{"compound": "amorphous In-Ga oxide (In:Ga = 3:1)", "system": "O atom (bonded to 3 In; 3.23 Å from the defect) at interstitial H (charge -1; as H on metal; nearest metals In at 1.8 Å, In at 1.9 Å, In at 3.0 Å, In at 3.1 Å and In at 3.1 Å)", "method": "r2SCAN", "remark": "such values missed their lab check; a learned potential made the glass; usually not the lowest form at this charge", "quadrupole coupling C_Q of ¹⁷O [MHz]": 5.18, "field-gradient asymmetry η": 0.01}